{"compound": "NaMnBi", "space_group": "#129", "system": "neutral Bi vacancy, 24-atom supercell, referenced to the pure elements", "method": "LDA", "remark": "doubtful: it includes the strain energy of another functional's geometry", "formation energy [eV]": 2.49}
{"compound": "layered lithium niobite", "system": "Co-on-Li substitution, 1 out of 8", "method": "r2SCAN", "substitution energy [eV]": 4.19}
{"compound": "Ca2Zn7Ga", "space_group": "#115", "system": "neutral Ga self-interstitial, 30-atom supercell, referenced to the pure elements", "method": "PET-MAD-S 1.6 (machine-learned potential)", "formation energy [eV]": 1.22}
{"compound": "ordered In0.2Ga0.8As(010) surface", "space_group": "#8", "system": "4.1-Å-thick slab", "method": "BEEF-vdW", "electron affinity χ [eV]": 3.86}